Calculated properties

* Pt3S2Se2Te2 (C2/m), (110) surface, 11.0 Å film: BEEF-vdW (remark: doubtful: it includes the strain energy of another functional's geometry) surface energy 0.7 J/m2